Calculated properties

[PET-OMat-S (machine-learned potential)] Pb3S2Se (P-3m1), (11-20) surface, 6.3 Å film: surface energy = 0.53 J/m²
[SevenNet-0 (machine-learned potential)] Co3 Si5 Zn1 (11-20) surface (P3m1, #156), slab thickness = 3.8 Å: surface energy = 1.21 J/m²
[PBE] β-cristobalite silicon(IV) oxide (110) surface (I-42d, #122), slab thickness = 10.7 Å: surface energy = 1.90 J/m² [lab value: SiO2 (amorphous): mean surface energy = 0.259 J/m² (296 K, surface in air, HF solution calorimetry)]
[r²SCAN] Al3 Cu1 Pt1 Ti1 (010) surface (Amm2, #38), slab thickness = 7.4 Å (remark: doubtful: it includes the strain energy of another functional's geometry): surface energy = 1.89 J/m²
[PBE] delta-AuSn (10-10) surface, slab thickness = 11.5 Å: surface energy = 0.54 J/m²
[optB88-vdW] Pb2TeS (R-3m), (11-20) surface, 4.4 Å film (remark: doubtful: it includes the strain energy of another functional's geometry): surface energy = 0.31 J/m²
[r2SCAN+SOC] C1 N2 Nb4 (100) surface (I-4m2, #119), slab thickness = 6.6 Å (remark: doubtful: it includes the strain energy of another functional's geometry): surface energy = 1.73 J/m²
[r²SCAN] rock-salt titanium(III) nitride (110) surface (Fm-3m, #225), slab thickness = 17.8 Å: surface energy = 2.96 J/m²